DFT results

According to r2SCAN, an O atom (bonded to 4 Zn; 2.61 Å from the defect) at an O vacancy holding two H (charge 0; as two H on metals; the missing O was bonded to 4 Zn; nearest metals Zn at 1.8 Å, Zn at 2.1 Å, Zn at 2.4 Å, Zn at 2.8 Å and Ga at 3.4 Å) in amorphous In-Ga-Zn oxide (In:Ga:Zn = 1:3:6) (remark: not checked against measurements; a learned potential made the glass; with the core hole its sign may differ) has an O 1s binding energy shift in the initial-state approximation, relative to the O mean in the pristine film of -0.48 eV and an O 1s binding energy shift in the initial-state approximation, relative to the same atom without the defect of -0.26 eV.

At the r2SCAN+rVV10 level, a 180°-rotated stack of monolayer CdCl₂ on monolayer HfSe₂ with its registry midway between AbC AcB and AbC BaC (bottom-up stacking notation, uppercase anions, strained into a commensurate 1×1 cell) (remark: not checked against measurements) shows a relative stacking energy (AbC AcB set to zero) of 16.64 meV per unit cell, an interlayer distance between facing atomic planes of 3.225 angstrom and a potential step (top vacuum minus bottom vacuum) of 51.2 mV.

At the r2SCAN+rVV10 level, the removal of one surface atom as IrO2(g) on initially clean Ir(100) after adsorption of 10.2 O atoms per nm² (1.18 nm² surface cell) (remark: not checked against measurements; a rebuilt layer, which a real surface needn't reach; an upper bound) shows an energy cost of removal at the easiest site found, with any ligands abstracted from the surface of 5.24 eV.

According to LAK on r2SCAN geometries, an O atom (neighbours Ga at 1.77 Å (which has 4 O), Ga at 1.78 Å (4 O); 2.34 Å from the defect) at interstitial H (charge -1; as H on metal; nearest metals In at 1.7 Å, Ga at 2.3 Å, Ga at 2.7 Å, Ga at 2.9 Å and Ga at 3.0 Å) in amorphous In-Ga oxide (In:Ga = 1:5) (remark: such values missed their lab check; a learned potential made the glass; usually not the lowest form at this charge; includes a lasting rearrangement of the glass; the sign means little, as η is near 1) has a ¹⁷O quadrupole coupling C_Q (eQV_zz/h) of 4.40 MHz and an asymmetry parameter η of the electric field gradient tensor of 0.99.

At the rev-vdW-DF2 level, dissociation of adsorbed HCOOH into adsorbed HCO and OH on Ru(10-15) with 1.8 ethylcyclopentadienyl (EtCp) per nm² already adsorbed (surface cell area 1.69 nm²) (remark: this method missed its lab check on clean surfaces' barriers; the clean surface's cell may differ in width) shows a ΔΔE_TS (covered − clean, each vs. gas phase) of 0.08 eV.

According to PBEsol on HSE06 geometries, a rhenium-on-silicon substitution in 4H-SiC in P6₃mc (4H polytype, charge 0, spin 1/2, on the hexagonal site of Si, about Cs symmetry, nucleus: Si with 4 C at 1.88 to 1.89 Å, 3.14 Å from the atom with the most spin, mean of 2 alike) (remark: a mean over unlike nuclei or directions; the isotropic part lacks core polarization) has an A_iso(²⁹Si) of -12.4 MHz and a silicon-29 dipolar hyperfine coupling constant (A∥ − A_iso)/2 of -1.35 MHz.

At the r2SCAN with HSE06 band edges level, a cerium-on-aluminum substitution in rhombohedral perovskite LaAlO₃ (μ_i = μ_i(pure element) for every species) (remark: not converged with the cell's size; not checked against measurements) shows a midgap formation energy of 2.72 eV and a most stable charge state with the Fermi level at midgap of 1 e.

At the r2SCAN+rVV10 level, a single Ag adatom on bare TaC(100) shows a shortest distance to an C atom at the most stable adsorption site of 2.83 angstrom, a height h at the preferred adsorption site, above the top atom of the clean surface of 2.28 angstrom, a Bader charge at the preferred adsorption site of -0.22 e and an absolute value of the Hirshfeld-projected spin moment on the adatom, most stable site of 0.00 Bohr magnetons.

At the HSE06 level, interstitial H in amorphous In-Hf oxide (In:Hf = 5:1) (mean over sites) (remark: a learned potential made the glass; probably too shallow; leaves out levels buried in the valence band, so may be too shallow) shows a filled H KS level vs. CBM, -1 charge state of -2.03 eV.

According to ωB97M-V/C-PCM//B3LYP-D4 with no outer waters, the reaction [Ni(C₃H₄N₂)₂(H₂O)₄]²⁺ + C₃H₄N₂ ⇌ [Ni(C₃H₄N₂)₃(H₂O)₃]²⁺ + H₂O in aqueous solution (ligand, in any protonation state: imidazole) (remark: the same calculation in ωB97M-V/SMD missed its lab check) has a log₁₀ K_bind (25 °C) of 4.7.

At the r2SCAN level, tetragonal TaAl₃ in I4/mmm (D0₂₂, compression along [110] with every stress except the axial one relaxed) shows a relative volume change at 12% compressive strain of -9.1 %.

At the transition-state theory on r2SCAN+rVV10 level, the etch step (*N)2(*NH)SiCl + HF(g) → (*N)2(*NH)SiF + HCl(g) (HF replacing Cl) on β-Si3N4(0001) with 6.0 NH2 and 6.0 NH per nm² (1.50 nm² cell) (remark: this method missed its lab check on barriers) shows a log₁₀[k(25 °C)/s⁻¹] for reaction from the adsorbed complex of -16.1, a log₁₀[k(250 °C)/s⁻¹] for reaction from the adsorbed complex of -3.4 and a log₁₀[k(600 °C)/s⁻¹] for reaction from the adsorbed complex of 3.4.

According to HSE06 on r2SCAN geometries, an In atom (bonded to 5 O; 2.68 Å from the defect) at interstitial H (charge +1; as a hydroxyl; nearest metals Zn at 2.2 Å, Zn at 2.5 Å, In at 2.7 Å, In at 2.8 Å and Zn at 2.8 Å) in indium zinc oxide (amorphous, 1 In per 3 Zn) (remark: such values missed their lab check, which had only other elements; a learned potential made the glass) has a QCC C_Q for In-115 of -242 MHz.

At the HISS + transition-state theory with r2SCAN prefactors level, amorphous indium silicon oxide (In:Si = 5:1 in atomic ratio) with interstitial hydrogen (averaged across samples) (remark: a learned potential made the glass; the activation energy is too high, to judge by measurements on In-Ga-Zn oxides) shows an activation energy E_a for diffusion of the defect with charge +1 between 100 and 400 °C of 1.41 eV.

According to LC-ωPBE, a Si dangling bond (backed by two Si and one Ge, a model of the Pb1 centre) near the interface of SiO₂ on strained Si₀.₅Ge₀.₅(001), lattice-matched in-plane to Si (1.0 Å into the Si0.5Ge0.5 from interface 1, total charge 0, reaction: Si• + H2O → Si-OH + H) (remark: one path at one site in one model; the bonds that change differ from those named; the released atom ends up bonded, not free; an end point may not be fully relaxed; not checked against measurements) has an activation barrier in the forward direction of 1.83 eV.

According to r2SCAN+rVV10, tetragonal (P42/nmc) Hf0.5Zr0.5O2 with Y on 6.25% of the cation sites and W on 3.12% of the cation sites (stress-free, one quasi-random Zr15Hf14Y2WO64 cell) (remark: not checked against measurements) has a pseudocubic short-axis length of 5.080 angstrom, an intermediate axis length of the pseudocubic unit cell of 5.098 angstrom and a length of the longest pseudocubic cell edge of 5.185 angstrom.

According to HSE06-D3(BJ)//r2SCAN+rVV10 with a ωB97M-V cluster correction, the etch step (*Si)(*SiH)2SiH + H2O(g) + H2O(g) → (*SiH)2SiH(OH) + *SiH + H2O(g) (H2O breaking the Si-Si back bond, with a second H2O as the proton's relay) on Si(110) surface with each topmost Si atom bonded to one H atom (1.25 nm² surface cell) (remark: r2SCAN+rVV10 missed its lab check on barriers; a higher saddle may lie on the way; a lower path may exist; the saddle covers only a later part of the step) has an energy barrier from the adsorbed reactants to the transition state of 1.83 eV and a transition-state energy minus the sum of the isolated reactant energies of 1.33 eV.

At the HSE06-D3(BJ) on r2SCAN+rVV10 geometries level, MgBr₂ on SnSe₂, parallel, at the midpoint between AbC AbC and AbC BcA stacking (bottom-up stacking notation, uppercase anions, strained into a commensurate 1×1 cell) (remark: not checked against measurements) shows a potential step (top vacuum minus bottom vacuum) of 82.8 mV.

According to r2SCAN, the zinc vacancy at a perfect basal screw dislocation in hexagonal ZnO in P6₃mc (Burgers vector 1/3⟨11-20⟩, line along ⟨11-20⟩, core structure: shuffle set, in the middle of a six-membered ring, one defect per 12.9 Å of line) has a distance of the lowest-energy site from the dislocation core centre, charge state -2 of 2.1 angstrom and a percentage excess in Voronoi volume, in the pristine core, at its preferred site in charge state -2 of -2.4 %.

According to r2SCAN, an O atom (bonded to 4 In; to 3 In and 1 Ga without the defect; 3.39 Å from the defect) at an O vacancy with one H 2.5 Å away (charge -1; as H on metal; the missing O was bonded to 3 In and 1 Ga; the metals nearest to the vacant site are Ga at 1.6 Å, In at 2.1 Å, In at 2.2 Å, In at 2.4 Å and In at 3.6 Å) in amorphous InGaZnO_x (In/Ga/Zn molar ratio 10/1/1) (remark: not checked against measurements; a learned potential made the glass; the structure isn't a minimum in HSE06; metals trap two of the electrons, and in HSE06 such forms are almost never as stable as charge +1; without the cell's charged background, about 0.2 eV higher per unit of positive charge; with the core hole its sign may differ) has an O 1s binding energy shift in the initial-state approximation, relative to the O mean in the pristine film of -0.22 eV and an O 1s binding energy shift in the initial-state approximation, relative to the same atom without the defect of -0.40 eV.

According to HISS, an interstitial hydrogen atom adjacent to a vacant oxygen site in HfZrO₄ in Pc (O site, 2 Hf + 1 Zr neighbours at a mean 2.11 Å, net moment 0 μB at charge +3 and 1 μB at charge +2) (remark: one charge is never the lowest (negative U); the pair isn't bound at some charges; the host also self-traps holes; such barriers missed their lab check, and real ones can be far lower) has a classical hole capture barrier at charge +2 from the configuration coordinate diagram of 2.26 eV and an E_b (Marcus), hole capture, q = +2 of 1.83 eV.

At the r2SCAN level, an In atom (bonded to 6 O; 3.24 Å from the defect) at an O vacancy holding one H (charge +1; as H on metal; the missing O was bonded to 2 In and 1 Ga; nearest metals In at 1.9 Å, Ga at 2.0 Å, In at 2.5 Å, In at 3.4 Å and In at 3.4 Å) in indium gallium oxide (amorphous, 2 In per 1 Ga) (remark: such values missed their lab check, which had only other elements; a learned potential made the glass) shows a QCC C_Q for In-115 of -56 MHz and an asymmetry parameter η of the electric field gradient tensor of 0.71.

According to r2SCAN+rVV10 + transition-state theory with a kT/h prefactor, a threefold-coordinated Ga atom with one dangling bond and three N neighbours, near the interface between SiO₂ and the polar faces of Al₀.₂₅Ga₀.₇₅N (0.6 Å into the Al0.25Ga0.75N from interface 1, the metal face, (0001), of Al0.25Ga0.75N against SiO2, total charge 0, reaction: among the atoms of Ga• + H2O, a step that breaks Ga-O and O-H and forms Al-O, Ga-H, Ga-O and Ga-O) (remark: one path at one site in one model; a more direct path may be much lower; may include a change elsewhere in the stack; the reactants have a lower arrangement; not checked against measurements) has a log₁₀ of the forward reaction rate (s⁻¹) including zero-point energy at 125 °C of -4.1 and a log₁₀ of the forward reaction rate (s⁻¹) including zero-point energy at 400 °C of 3.1.

According to harmonic transition-state theory on RPBE//rev-vdW-DF2, the surface reaction RuF₅(ads) + Al(ads) → RuF₄(ads) + AlF(ads) on Al/Ru-terminated RuAl(110) has a base-10 logarithm of the per-site forward rate constant in s⁻¹ at 200 °C and unit coverages of 13.0, a base-10 logarithm of the per-site forward rate constant in s⁻¹ at 300 °C and unit coverages of 13.1, a base-10 logarithm of the per-site forward rate constant in s⁻¹ at 400 °C and unit coverages of 13.1 and a log10 of the reverse reaction rate per site in s⁻¹ at unit coverages and 300 °C of -6.9.